Calculated properties

Cs2Rb2OAt2(100) surface (#139) (8.5-Å-thick slab) was studied in LDA, where its electron affinity (EA) equals 2.57 eV.
Within r²SCAN, the (010) surface of Mg6InBi5 (P-1) (13.1 Å film) is found to have an electron affinity (EA) of 4.06 eV.
A two-dimensional crystal of PtSe2 (#166) (2-layer slab) was studied in rev-vdW-DF2, where its electron affinity (EA) equals 4.76 eV.
Within WC, Mg2Zn3Se4Te(11-20) surface (#160) (8.2-Å-thick slab) is found to have an electron affinity (EA) of 3.50 eV.